Formula, Space group, Case, Method, Remark, Result
W2N, I41/amd, "randomly placed W vacancies, 6.2 per 100 lattice sites, or 9% of the W sites, atoms at rest, averaged over directions", r2SCAN + Kubo-Greenwood on PBEsol geometries, not checked against measurements, residual resistivity ρ_0 137 micro-ohm cm; concentration-normalised residual resistivity of the defects 22 μΩ cm per % of sites
Ir, Fm-3m, "interstitial C (C_i) diffusion, at the highest saddle for diffusion in three dimensions, C next to 3 Ir", r2SCAN, -, Bader charge on C -0.46 e; QTAIM atomic basin volume of C 6.5 Å^3
the gas-phase reaction Si(CH3)3(N(C(CH3)(NCH(CH3)2))(CH(CH3)2)) → Si(CH3)3(N(C(CH3)(NH))(CH(CH3)2)) + CH3CHCH2, -, -, transition-state theory on ωB97M-V//PBE0-D3(BJ) with Lindemann falloff, this method missed its lab check on main-group rates, "log10 k(T, p) in s⁻¹ for T = 300 °C, p = 100 Pa, bath gas N2 -12.3"
amorphous In-Ga oxide (In:Ga = 2:1), -, "In atom (bonded to 6 O at 2.12 to 2.28 Å) (the lower in coupling of 2 such), defect-free, quenched sample 1", HSE06 on r2SCAN geometries, "such values missed their lab check, which had only other elements; a learned potential made the glass; the sign means little, as η is near 1", C_Q(¹¹⁵In) -66 MHz
amorphous MoO3 with 4.1 OH/nm² (model of the native oxide on Mo), -, "reaction Hf(NMe2)4 → Hf(NMe2)3* + NMe2* (Hf(NMe2)4 = tetrakis(dimethylamido)hafnium) at a full inhibitor layer of acetic acid (bound by AcOH + OH* → C2H3O2* + H2O; 4.1 per nm²), 1.46 nm² cell", optB88-vdW//r2SCAN+rVV10, "not checked against measurements; a lower path may exist; a structure isn't fully relaxed; from a constrained structure, not a true saddle; one patch of a glass that a learned potential made; other bonds change too; the reference layer relaxed to a lower form", "energy of the transition state with respect to the separated reactants -1.19 eV; ΔE_TS, inhibited minus uninhibited surface, each at its best site 0.18 eV"
OH-terminated amorphous TiO2 (4.1 OH nm⁻²), -, "H2 adsorbed on a full inhibitor layer of butylphosphonic acid (bound by BuPO3H2 + OH* → PC4H10O3* + H2O; 3.4 per nm²), 1.46 nm² cell, gas at 10 Pa", transition-state theory on ωB97M-V//r2SCAN+rVV10, r2SCAN+rVV10 missed its lab check on layers' densities and losses; one patch of a glass that a learned potential made, "common logarithm of the fraction of sites occupied by the intact molecule at equilibrium at 250 °C, disregarding reactions -6.8"
adsorbed SiH3(NiPr2) on the distorted bare c-TaN(100) surface, -, "coverage 0.65 per nm², reacted: split into SiC6H16N (on N and Ta) and H (on Ta), 1 Si-H bond opened", r2SCAN+rVV10, "this method missed its lab check; the thin slab distorts; the surface is metastable, as it has a lower form; other products may be lower", adsorption energy of the reacted state relative to the gas-phase molecule (negative if exothermic) -2.49 eV
oxygen vacancy in amorphous Ga–Zn–O (Ga:Zn = 1:1), -, "mean over sites, Fermi level at the conduction band minimum, against ½O2", r2SCAN, a learned potential made the glass; not checked against measurements, formation energy in charge state +2 4.23 eV; formation energy in charge state 0 3.92 eV
fourth transition state in the aqueous cleavage of the Si-N bond of Si(NH2)3-NHSi(OH)3 (a cluster model of silicon nitride) by water, -, "3 further explicit waters, in pure water, associative path; at this point: H transfer", B3LYP-D4/C-PCM, -, r(Si–N_leaving) 1.972 Å; magnitude of the imaginary frequency ν‡ 841 cm-1
polar orthorhombic ZrO2 (space group Pca2_1) with 12.5% of the cations replaced by Sc and 6.25% of the anions replaced by F, -, "stress-free, one quasi-random Zr28Sc4O60F4 cell, uniform polarization reversal with the polar and spacer layers swapping roles", r2SCAN+rVV10, this method missed its lab check; real films switch at far lower fields, "E_c,int from the path's maximum slope, forward direction 12.9 MV/cm; theoretical intrinsic coercivity from the steepest slope of the polarization-reversal path, backward 6.5 MV/cm"
gaseous CH3CO, -, name: acetyl radical, PBE0-D3(BJ)//ωB97X-D3(BJ), -, adiabatic ionization energy (AIE) 7.05 eV
metal-to-metal interface of fcc Rh(111) with an interfacial S dose of 7.1 × 10¹⁴ at/cm², -, "listed from the bottom up, close-packed rows parallel, the two leads twinned", r2SCAN + Landauer transport, this method missed its lab check on sharp joins of pure metals; an idealized interface; it has moments that may be an artifact, area-specific resistance 0.653 fΩ m²; average probability of electron reflection 58.6 %; Landauer conductance per unit cross-sectional area 0.8985 ×10¹⁵ S/m²